Relaxed structures from a DFT study of Cu on Si's site at the 90° Shockley partial in Si (Fd-3m)

They can include metastable forms and reference structures, such as a clean host or a free molecule. Learned potentials proposed many of the starting structures, and made any amorphous part.

The defect in the dipole's cell (CuSi575, charge +1), relaxed in r2SCAN:
576
Lattice="18.8602 -18.9094 0.0129 21.0645 18.9094 -0.0214 0 0 15.3992" pbc="T T T"
Si 19.635 -16.151 0.035
Si 21.826 -15.353 0.028
Si 15.065 -12.993 0.028
Si 21.732 -12.997 0.017
Si 17.289 -12.202 0.024
Si 23.919 -12.173 0.009
Si 10.553 -9.856 0.024
Si 17.258 -9.835 0.015
Si 19.485 -9.053 0.008
Si 12.788 -9.045 0.004
Si 19.517 -6.69 0.004
Si 8.258 -5.883 0.016
Si 15.073 -5.89 0.004
Si 34.741 -3.57 0.047
Si 8.182 -3.509 0.005
Si 15.173 -3.523 0
Si 3.669 -2.76 0.032
Si 30.456 -2.779 0.019
Si 17.759 -0.401 0.004
Si 34 2.731 0.043
Si 7.341 2.789 0.004
Si 20.277 2.751 -0.004
Si 13.752 2.897 0.009
Si 22.53 3.541 -0.005
Si 36.222 3.549 0.024
Si 15.961 3.611 -0.002
Si 29.385 5.808 0.036
Si 16.019 5.949 0.001
Si 22.628 5.9 -0.002
Si 18.23 6.717 -0.003
Si 24.873 6.671 0.002
Si 31.618 6.652 0.015
Si 24.897 9.04 0.004
Si 18.245 9.065 0.005
Si 13.84 9.838 0.013
Si 27.132 9.822 0.019
Si 20.454 9.853 0
Si 13.803 12.181 0.04
Si 20.413 12.209 0.006
Si 27.103 12.2 0.008
Si 15.988 12.988 0.019
Si 22.624 12.994 0.004
Si 22.523 15.353 0.01
Si 18.059 16.149 0.028
Si 3.337 -0.401 0.096
Si 36.562 -0.408 0.075
Si 1.069 0.395 0.055
Si 7.628 0.426 0.079
Si 34.279 0.362 0.101
Si 29.39 3.397 0.068
Si 13.357 0.615 0.257
Cu 29.876 -0.522 0.405
Si 11.141 0.617 1.252
Si 11.72 -3.421 1.808
Si 27.878 -0.592 1.771
Si 23.375 0.383 1.832
Si 10.582 2.868 1.757
Si 18.419 -12.987 1.948
Si 25.022 -12.962 1.921
Si 20.627 -12.202 1.94
Si 13.906 -9.835 1.939
Si 20.591 -9.847 1.931
Si 27.183 -9.822 1.895
Si 22.799 -9.055 1.927
Si 29.403 -9.098 1.913
Si 16.143 -9.046 1.943
Si 29.384 -6.774 1.909
Si 16.173 -6.672 1.94
Si 22.824 -6.708 1.919
Si 9.435 -6.633 1.936
Si 18.42 -5.898 1.931
Si 25.039 -5.941 1.907
Si 11.687 -5.821 1.873
Si 25.122 -3.598 1.901
Si 18.527 -3.535 1.93
Si 27.344 -2.879 1.905
Si 14.059 -2.697 1.904
Si 20.782 -2.748 1.914
Si 21.086 -0.4 1.896
Si 16.759 0.406 1.95
Si 23.65 2.734 1.902
Si 4.073 2.759 1.943
Si 16.977 2.762 1.926
Si 19.205 3.55 1.921
Si 25.947 3.476 1.896
Si 6.227 3.605 1.908
Si 12.717 3.73 1.913
Si 19.303 5.906 1.921
Si 26.005 5.856 1.912
Si 32.756 5.867 1.945
Si 12.737 6.039 1.921
Si 14.949 6.748 1.924
Si 21.528 6.697 1.921
Si 8.343 6.763 1.856
Si 28.273 9.022 1.942
Si 14.947 9.081 1.933
Si 21.556 9.058 1.926
Si 23.782 9.842 1.926
Si 17.147 9.86 1.927
Si 17.101 12.207 1.934
Si 23.751 12.209 1.931
Si 19.298 12.996 1.931
Si 25.976 13.005 1.933
Si 19.189 15.347 1.935
Si 21.38 16.145 1.932
Si 21.062 18.503 1.946
Si 16.318 -16.137 1.967
Si 18.522 -15.344 1.96
Si 13.925 -12.219 1.956
Si 9.434 -9.038 1.951
Si 31.548 -5.931 1.959
Si 31.473 -3.56 1.993
Si 4.826 -3.537 1.959
Si 33.642 -2.769 1.978
Si 7.051 -2.707 1.963
Si 33.097 -0.454 2.017
Si 14.538 -0.368 2.003
Si 4.47 0.411 2.015
Si 37.688 0.411 1.952
Si 30.559 2.639 2.028
Si 32.817 3.479 1.967
Si 28.265 6.618 1.961
Si 6.785 -0.341 2.114
Si 30.671 0.266 2.425
Si 11.236 -0.339 3.462
Si 26.723 0.333 3.645
Si 24.436 -0.416 3.744
Si 9.47 3.679 3.693
Si 23.888 -9.855 3.849
Si 26.088 -9.076 3.83
Si 26.091 -6.749 3.836
Si 12.795 -6.621 3.83
Si 28.307 -6.052 3.843
Si 21.753 -5.899 3.843
Si 28.329 -3.748 3.84
Si 21.864 -3.542 3.833
Si 24.098 -2.759 3.818
Si 10.657 -2.646 3.755
Si 20.021 0.399 3.848
Si 34.347 0.397 3.832
Si 27.059 2.678 3.83
Si 13.692 2.786 3.82
Si 20.289 2.751 3.84
Si 22.544 3.537 3.825
Si 15.908 3.56 3.846
Si 15.996 5.914 3.846
Si 22.639 5.901 3.837
Si 9.451 6.005 3.758
Si 18.211 6.696 3.844
Si 24.887 6.675 3.833
Si 11.644 6.772 3.841
Si 18.234 9.048 3.846
Si 11.636 9.094 3.844
Si 24.914 9.054 3.844
Si 20.444 9.841 3.85
Si 13.84 9.855 3.847
Si 19.643 -16.145 3.886
Si 21.831 -15.344 3.88
Si 15.082 -12.984 3.879
Si 21.732 -12.993 3.866
Si 17.302 -12.197 3.874
Si 23.925 -12.198 3.856
Si 10.552 -9.855 3.876
Si 17.27 -9.833 3.864
Si 19.494 -9.051 3.857
Si 12.781 -9.019 3.857
Si 19.527 -6.691 3.85
Si 15.057 -5.861 3.863
Si 8.32 -5.802 3.87
Si 34.769 -3.572 3.882
Si 15.132 -3.484 3.865
Si 8.306 -3.386 3.86
Si 3.646 -2.768 3.875
Si 17.428 -2.735 3.856
Si 3.322 -0.407 3.885
Si 17.742 -0.386 3.907
Si 36.616 -0.402 3.856
Si 1.086 0.404 3.871
Si 13.436 0.428 3.895
Si 34.027 2.754 3.883
Si 7.295 2.89 3.859
Si 36.242 3.563 3.873
Si 29.387 5.798 3.902
Si 31.621 6.654 3.874
Si 27.153 9.856 3.856
Si 13.81 12.197 3.86
Si 20.406 12.198 3.854
Si 27.145 12.25 3.852
Si 15.999 12.988 3.857
Si 22.614 12.985 3.853
Si 22.507 15.342 3.855
Si 18.082 16.153 3.856
Si 30.455 -2.866 4.007
Si 29.392 3.38 3.952
Si 7.696 0.599 4.13
Si 30.008 -0.612 4.578
Si 9.904 0.604 5.126
Si 27.761 -0.603 5.495
Si 10.448 2.848 5.626
Si 27.193 -9.836 5.75
Si 11.709 -3.428 5.741
Si 27.317 -2.884 5.739
Si 21.118 -0.399 5.747
Si 23.383 0.392 5.696
Si 23.634 2.745 5.75
Si 25.914 3.502 5.739
Si 12.663 3.583 5.746
Si 8.356 6.741 5.709
Si 16.314 -16.142 5.823
Si 18.519 -15.349 5.815
Si 18.419 -12.989 5.803
Si 25.021 -12.95 5.795
Si 13.948 -12.193 5.802
Si 20.627 -12.203 5.794
Si 13.919 -9.819 5.781
Si 20.59 -9.847 5.785
Si 22.798 -9.056 5.773
Si 29.399 -9.073 5.783
Si 9.43 -9.04 5.799
Si 16.154 -9.038 5.786
Si 29.399 -6.753 5.787
Si 16.183 -6.671 5.777
Si 22.821 -6.709 5.77
Si 9.431 -6.64 5.793
Si 31.599 -5.996 5.826
Si 18.429 -5.898 5.773
Si 25.032 -5.938 5.758
Si 11.68 -5.825 5.768
Si 4.809 -3.554 5.791
Si 25.104 -3.6 5.753
Si 18.54 -3.538 5.766
Si 33.705 -2.779 5.815
Si 7.02 -2.709 5.778
Si 14.019 -2.69 5.813
Si 20.793 -2.745 5.756
Si 33.468 -0.409 5.817
Si 4.304 0.404 5.84
Si 16.603 0.414 5.831
Si 37.717 0.409 5.777
Si 4.075 2.77 5.793
Si 16.965 2.758 5.772
Si 19.201 3.543 5.761
Si 32.872 3.528 5.823
Si 6.234 3.625 5.803
Si 12.706 5.929 5.751
Si 19.301 5.903 5.766
Si 25.991 5.875 5.759
Si 32.792 5.898 5.797
Si 28.245 6.648 5.795
Si 14.914 6.711 5.764
Si 21.53 6.688 5.763
Si 21.556 9.049 5.77
Si 28.264 9.04 5.783
Si 14.929 9.058 5.77
Si 17.139 9.831 5.768
Si 23.782 9.83 5.77
Si 17.106 12.176 5.768
Si 23.746 12.197 5.774
Si 19.296 12.99 5.777
Si 25.968 12.991 5.776
Si 19.197 15.346 5.781
Si 21.39 16.145 5.782
Si 21.109 18.511 5.784
Si 31.581 -3.674 5.874
Si 6.517 -0.375 5.892
Si 14.278 -0.33 5.939
Si 30.659 2.674 5.903
Si 31.288 0.377 6.232
Si 9.807 -0.373 7.315
Si 26.782 0.336 7.491
Si 10.404 -2.681 7.6
Si 24.466 -0.41 7.603
Si 27.038 2.693 7.649
Si 9.465 3.669 7.585
Si 9.442 5.991 7.634
Si 19.642 -16.149 7.742
Si 21.83 -15.349 7.732
Si 15.076 -12.988 7.732
Si 21.738 -12.991 7.719
Si 17.296 -12.196 7.728
Si 23.923 -12.164 7.711
Si 10.55 -9.856 7.727
Si 17.264 -9.83 7.717
Si 23.897 -9.823 7.701
Si 12.786 -9.044 7.706
Si 19.489 -9.047 7.709
Si 26.104 -9.044 7.673
Si 12.815 -6.658 7.679
Si 19.519 -6.687 7.703
Si 26.125 -6.704 7.682
Si 8.254 -5.882 7.717
Si 15.071 -5.888 7.704
Si 21.747 -5.899 7.694
Si 28.336 -5.938 7.7
Si 28.386 -3.593 7.702
Si 34.806 -3.631 7.707
Si 8.178 -3.509 7.706
Si 15.172 -3.522 7.698
Si 21.856 -3.539 7.687
Si 3.668 -2.762 7.733
Si 24.091 -2.751 7.672
Si 17.447 -2.748 7.69
Si 17.765 -0.399 7.69
Si 36.729 -0.407 7.726
Si 20.014 0.401 7.657
Si 34.527 0.379 7.717
Si 7.338 2.786 7.705
Si 20.278 2.752 7.686
Si 13.753 2.896 7.707
Si 29.34 3.441 7.74
Si 22.531 3.538 7.678
Si 15.961 3.615 7.693
Si 36.232 3.558 7.734
Si 29.368 5.834 7.719
Si 22.627 5.898 7.689
Si 16.018 5.955 7.693
Si 11.648 6.732 7.672
Si 18.231 6.717 7.693
Si 24.874 6.667 7.689
Si 31.612 6.654 7.715
Si 24.895 9.037 7.698
Si 11.645 9.053 7.676
Si 18.245 9.065 7.698
Si 13.849 9.821 7.708
Si 20.455 9.849 7.697
Si 27.131 9.819 7.712
Si 13.828 12.151 7.735
Si 20.414 12.206 7.703
Si 27.1 12.198 7.706
Si 16.018 12.943 7.696
Si 22.624 12.991 7.703
Si 22.522 15.35 7.709
Si 18.101 16.136 7.713
Si 30.595 -2.855 7.829
Si 3.339 -0.402 7.805
Si 1.075 0.397 7.773
Si 7.62 0.424 7.782
Si 34.024 2.716 7.752
Si 13.359 0.614 7.955
Si 31.155 -0.625 8.373
Si 11.143 0.614 8.95
Si 11.72 -3.42 9.507
Si 33.322 -0.611 9.452
Si 27.6 -0.434 9.529
Si 23.324 0.392 9.528
Si 10.585 2.864 9.456
Si 25.022 -12.966 9.621
Si 20.627 -12.199 9.641
Si 13.892 -9.857 9.637
Si 20.593 -9.843 9.631
Si 27.184 -9.83 9.593
Si 16.131 -9.058 9.642
Si 29.401 -9.109 9.607
Si 22.802 -9.046 9.626
Si 29.396 -6.791 9.606
Si 16.166 -6.681 9.639
Si 22.828 -6.695 9.617
Si 9.433 -6.633 9.637
Si 18.412 -5.903 9.629
Si 25.042 -5.915 9.603
Si 11.686 -5.82 9.573
Si 25.132 -3.564 9.598
Si 18.518 -3.538 9.626
Si 33.743 -2.902 9.65
Si 27.346 -2.793 9.618
Si 14.061 -2.695 9.603
Si 20.768 -2.748 9.607
Si 21.056 -0.397 9.589
Si 16.771 0.408 9.644
Si 23.628 2.74 9.599
Si 4.072 2.756 9.646
Si 16.981 2.765 9.623
Si 25.918 3.489 9.594
Si 6.225 3.601 9.609
Si 19.211 3.55 9.62
Si 12.72 3.726 9.613
Si 32.721 5.805 9.637
Si 19.304 5.908 9.621
Si 25.992 5.865 9.611
Si 12.741 6.032 9.618
Si 14.953 6.742 9.625
Si 21.532 6.693 9.619
Si 8.341 6.757 9.554
Si 28.267 9.026 9.641
Si 14.954 9.071 9.634
Si 21.555 9.055 9.626
Si 23.782 9.837 9.626
Si 17.153 9.85 9.628
Si 17.112 12.193 9.635
Si 23.748 12.205 9.632
Si 19.304 12.99 9.634
Si 25.973 13.001 9.634
Si 19.198 15.34 9.641
Si 21.385 16.142 9.638
Si 16.32 -16.146 9.673
Si 18.522 -15.346 9.665
Si 18.419 -12.989 9.65
Si 13.896 -12.25 9.652
Si 9.429 -9.039 9.651
Si 31.589 -6.032 9.693
Si 31.576 -3.714 9.745
Si 4.821 -3.54 9.662
Si 7.047 -2.709 9.665
Si 14.547 -0.367 9.7
Si 4.46 0.408 9.728
Si 37.686 0.401 9.687
Si 30.383 2.655 9.724
Si 32.732 3.389 9.655
Si 28.252 6.625 9.659
Si 21.062 18.499 9.67
Si 6.778 -0.344 9.819
Si 29.785 0.353 9.948
Si 11.243 -0.339 11.161
Si 26.501 0.368 11.419
Si 9.471 3.675 11.391
Si 23.883 -9.86 11.546
Si 26.083 -9.082 11.522
Si 26.081 -6.756 11.524
Si 19.514 -6.701 11.548
Si 12.792 -6.628 11.528
Si 28.295 -6.059 11.519
Si 21.737 -5.908 11.539
Si 28.317 -3.753 11.515
Si 21.838 -3.552 11.528
Si 24.059 -2.763 11.512
Si 10.658 -2.646 11.455
Si 24.293 -0.409 11.486
Si 34.183 0.322 11.499
Si 13.696 2.786 11.52
Si 20.289 2.752 11.545
Si 22.543 3.536 11.537
Si 15.913 3.558 11.547
Si 22.638 5.901 11.543
Si 9.451 6 11.455
Si 18.213 6.697 11.549
Si 24.887 6.673 11.543
Si 11.645 6.761 11.538
Si 11.639 9.08 11.537
Si 24.913 9.052 11.549
Si 19.639 -16.15 11.59
Si 21.827 -15.348 11.581
Si 15.056 -13.015 11.573
Si 21.728 -12.997 11.566
Si 17.281 -12.216 11.571
Si 23.922 -12.202 11.554
Si 10.545 -9.87 11.572
Si 17.257 -9.85 11.562
Si 19.482 -9.062 11.555
Si 12.773 -9.03 11.554
Si 15.054 -5.866 11.562
Si 8.319 -5.803 11.57
Si 34.796 -3.612 11.606
Si 15.131 -3.487 11.564
Si 8.306 -3.387 11.561
Si 30.45 -2.891 11.647
Si 3.641 -2.77 11.582
Si 17.426 -2.736 11.556
Si 3.306 -0.411 11.602
Si 17.743 -0.386 11.612
Si 36.512 -0.42 11.555
Si 1.061 0.396 11.601
Si 13.444 0.428 11.594
Si 20.021 0.399 11.56
Si 26.985 2.693 11.552
Si 33.971 2.695 11.561
Si 7.297 2.887 11.558
Si 36.198 3.527 11.562
Si 29.356 5.812 11.616
Si 15.999 5.912 11.55
Si 31.603 6.631 11.566
Si 18.233 9.051 11.556
Si 13.852 9.816 11.567
Si 20.444 9.841 11.554
Si 27.152 9.852 11.561
Si 13.831 12.142 11.594
Si 20.402 12.198 11.562
Si 27.144 12.247 11.555
Si 16.01 12.957 11.571
Si 22.612 12.983 11.558
Si 22.501 15.341 11.565
Si 18.088 16.148 11.566
Si 29.314 3.407 11.676
Si 7.701 0.597 11.829
Si 29.887 -0.636 12.092
Si 9.91 0.604 12.823
Si 27.699 -0.644 13.129
Si 10.451 2.849 13.325
Si 27.187 -9.84 13.443
Si 25.011 -5.959 13.446
Si 25.063 -3.624 13.436
Si 11.71 -3.429 13.44
Si 27.265 -2.92 13.407
Si 12.665 3.583 13.447
Si 8.355 6.737 13.404
Si 16.286 -16.157 13.513
Si 18.499 -15.363 13.51
Si 18.404 -13.003 13.499
Si 25.019 -12.952 13.492
Si 13.922 -12.225 13.496
Si 20.615 -12.215 13.491
Si 20.579 -9.859 13.483
Si 13.904 -9.84 13.477
Si 16.142 -9.054 13.484
Si 22.787 -9.07 13.469
Si 29.398 -9.09 13.469
Si 9.429 -9.046 13.497
Si 29.385 -6.768 13.462
Si 16.176 -6.682 13.476
Si 22.803 -6.724 13.464
Si 9.432 -6.643 13.491
Si 31.579 -6.001 13.52
Si 18.421 -5.906 13.473
Si 11.68 -5.828 13.466
Si 4.811 -3.555 13.492
Si 18.533 -3.544 13.468
Si 20.785 -2.752 13.462
Si 33.669 -2.8 13.508
Si 7.022 -2.71 13.478
Si 14.021 -2.691 13.513
Si 33.29 -0.456 13.544
Si 21.095 -0.403 13.481
Si 4.312 0.404 13.539
Si 16.605 0.412 13.536
Si 23.347 0.394 13.459
Si 37.594 0.383 13.503
Si 23.627 2.745 13.474
Si 4.077 2.768 13.492
Si 16.966 2.756 13.476
Si 19.203 3.542 13.467
Si 25.907 3.505 13.482
Si 32.822 3.463 13.507
Si 6.236 3.623 13.502
Si 12.707 5.93 13.452
Si 19.302 5.903 13.471
Si 25.988 5.877 13.48
Si 32.758 5.855 13.489
Si 28.243 6.647 13.52
Si 14.918 6.701 13.476
Si 21.531 6.688 13.468
Si 14.933 9.045 13.491
Si 21.556 9.05 13.474
Si 28.263 9.038 13.494
Si 17.137 9.837 13.485
Si 23.782 9.83 13.475
Si 17.097 12.187 13.499
Si 23.746 12.197 13.477
Si 19.289 12.997 13.488
Si 25.969 12.99 13.478
Si 19.182 15.355 13.5
Si 21.377 16.147 13.494
Si 21.034 18.505 13.502
Si 31.524 -3.663 13.556
Si 6.523 -0.375 13.592
Si 14.279 -0.33 13.641
Si 30.59 2.593 13.584
Si 31.05 0.21 13.892
Si 9.813 -0.372 15.011
Si 26.896 0.288 15.2
Si 10.407 -2.681 15.299
Si 24.52 -0.434 15.321
Si 9.467 3.673 15.284
Si 9.441 5.997 15.334
Si 23.886 -9.834 15.398
Si 26.095 -9.063 15.369
Si 12.816 -6.659 15.377
Si 26.096 -6.729 15.371
Si 28.314 -6.004 15.378
Si 21.746 -5.906 15.394
Si 28.324 -3.673 15.353
Si 21.855 -3.545 15.389
Si 24.095 -2.768 15.373
Si 17.449 -2.75 15.395
Si 20.005 0.4 15.383
Si 27.082 2.663 15.368
Si 11.647 6.738 15.372
Si 11.639 9.064 15.376
